Calculated properties

PBE gives AuAg<sub>3</sub>In<sub>3</sub>Ga in Amm2, #38 (-3% biaxial strain in the (010) plane, other dimensions held) an average nearest-neighbor distance ⟨d<sub>NN</sub>⟩ of 2.864 Å, a d<sub>min</sub>(Au–first shell) of 2.877 Å and a longest Au bond length in the first coordination shell of 3.155 Å.
PBE gives a sheet of HfSTe (on the lattice of ReSTe) a DOS within ~0.2 eV of E<sub>F</sub> of 1.232 states/eV per atom.
SevenNet-l3i5 (machine-learned potential) gives B2 IrAl (remark: without LO-TO splitting) a highest Γ-point phonon frequency of 258 cm-1.
r²SCAN gives Au<sub>3</sub>Se<sub>2</sub> in P-42<sub>1</sub>m, #113 an enthalpy of formation of 0.2 eV/atom.